Calculated properties

[r²SCAN] CaLaFeTaO6 [Pc]: net moment = 0.0 μB/atom
[PBE0] rhombohedral ZnHfO3 [R-3c]: net moment = 0.0 μB/atom
[r²SCAN] 15R-ZnS: net moment = 0.0 μB/atom
[r²SCAN+U] Mn5V4O12 [C2/c]: net moment = 0.1 μB/atom
[r²SCAN] trigonal Mg2In7 [P-31m]: net moment = 0.0 μB/atom
[revTPSS] hexagonal Y2In [P6_3/mmc]: net moment = 0.0 μB/atom
[r²SCAN] monoclinic LaGaTe2 [P2_1/m]: net moment = 0.0 μB/atom
[r²SCAN] hexagonal BaCa2Y6O12 [P-6]: net moment = 0.0 μB/atom